1. hexagonal AlN (aluminium nitride) (P6$_3$mc, No. 186), primary knock-on nitrogen atom, 192-atom wurtzite supercell at 0 K, primary knock-on atom bound to 4 Al, impulse approx. 3° from [0001] and 69° from aiming at a bonded neighbour, launch line offset 0.2 Å from the Al atom 3.1 Å ahead: r2SCAN molecular dynamics (remark: not checked against measurements) minimum recoil energy to leave any persistent lattice defect 70.8 eV, threshold displacement energy for Frenkel pair formation (not necessarily involving the struck atom) 70.8 eV
2. cubic MgO (magnesia) (Fm$\bar{3}$m, No. 225), primary knock-on magnesium atom, PKA bonded to 6 O, 184-atom supercell, T = 0 K, recoil about 3° off [100] and 3° from the direction to a bonded neighbor, impact parameter 0.1 Å with the O atom 2.1 Å ahead: r2SCAN molecular dynamics (remark: this method missed its lab check in oxides) minimum recoil energy to leave any persistent lattice defect 112.0 eV, threshold displacement energy for Frenkel pair formation (not necessarily involving the struck atom) 112.0 eV